| crystal | functional | remark | result |
|---|---|---|---|
| amorphous Si87Al13 oxynitride with 61% N | r2SCAN with HSE06's shift | a learned potential made the glass | computed optical band gap (Tauc) 5.072 eV; n at 633 nm 1.857 |
| amorphous Hf-Zr-Al-Ba-O-N (cation ratio Hf:Zr:Al:Ba = 53:26:13:8, N/(N+O) = 0.28) | r2SCAN with HSE06's shift | a learned potential made the glass | computed optical band gap (Tauc) 3.729 eV; n at 633 nm 2.234 |
| amorphous Si-Ba-Al-O-N (cation ratio Si:Ba:Al = 63:22:15, N/(N+O) = 0.19) | r2SCAN with HSE06's shift | a learned potential made the glass | computed optical band gap (Tauc) 5.195 eV; n at 633 nm 1.668 |
| amorphous Ga–Si–Sb–Te (27 at.% Ga, 19 at.% Si, 8 at.% Sb and 46 at.% Te) | r2SCAN with HSE06's shift | a learned potential made the glass; this method failed a lab check: Tauc gap, between like materials | computed optical band gap (Tauc) 0.996 eV |
| amorphous Ge–Te–S (38 at.% Ge, 15 at.% Te and 47 at.% S) | r2SCAN with HSE06's shift | a learned potential made the glass; this method failed a lab check: Tauc gap, between like materials | computed optical band gap (Tauc) 1.186 eV |
| amorphous Ba<sub>0.37</sub>Pb<sub>0.23</sub>Te<sub>0.4</sub>O<sub>x</sub> | r2SCAN with HSE06's shift | a learned potential made the glass | computed optical band gap (Tauc) 3.197 eV; n at 633 nm 1.995 |
| amorphous Ta<sub>0.53</sub>Si<sub>0.25</sub>Sr<sub>0.22</sub>O<sub>x</sub> | r2SCAN with HSE06's shift | a learned potential made the glass | computed optical band gap (Tauc) 4.993 eV; n at 633 nm 1.881 |
| amorphous Si76Al18B6 oxide | r2SCAN with HSE06's shift | a learned potential made the glass | computed optical band gap (Tauc) 6.924 eV; n at 633 nm 1.486 |
| amorphous Ge–As–Se (30 at.% Ge, 39 at.% As and 31 at.% Se) | r2SCAN with HSE06's shift | a learned potential made the glass; this method failed a lab check: Tauc gap, between like materials | computed optical band gap (Tauc) 0.864 eV |
| amorphous HfTiZrSiO<sub>x</sub> (Hf:Ti:Zr:Si = 50:22:18:10) | r2SCAN with HSE06's shift | a learned potential made the glass | computed optical band gap (Tauc) 4.415 eV; n at 633 nm 2.116 |
| amorphous Ge–Sb–Te (21 at.% Ge, 17 at.% Sb and 62 at.% Te) | r2SCAN with HSE06's shift | a learned potential made the glass; this method failed a lab check: Tauc gap, between like materials | computed optical band gap (Tauc) 0.556 eV |
| amorphous ZrTiHfO<sub>x</sub> (Zr:Ti:Hf = 67:17:16) | r2SCAN with HSE06's shift | a learned potential made the glass | computed optical band gap (Tauc) 4.422 eV; n at 633 nm 2.201 |
| amorphous As–Te–Se (24 at.% As, 8 at.% Te and 68 at.% Se) | r2SCAN with HSE06's shift | a learned potential made the glass; this method failed a lab check: Tauc gap, between like materials | computed optical band gap (Tauc) 1.312 eV |
| amorphous Ta<sub>0.26</sub>Si<sub>0.11</sub>Nb<sub>0.1</sub>Te<sub>0.53</sub>O<sub>x</sub> | r2SCAN with HSE06's shift | a learned potential made the glass | computed optical band gap (Tauc) 3.803 eV; n at 633 nm 2.097 |
| amorphous Ti<sub>0.73</sub>Ta<sub>0.14</sub>Zn<sub>0.13</sub>O<sub>x</sub> | r2SCAN with HSE06's shift | a learned potential made the glass | computed optical band gap (Tauc) 4.097 eV; n at 633 nm 2.330 |
| amorphous Zr<sub>0.46</sub>Hf<sub>0.37</sub>Al<sub>0.17</sub>O<sub>x</sub> | r2SCAN with HSE06's shift | a learned potential made the glass | computed optical band gap (Tauc) 5.362 eV; n at 633 nm 2.084 |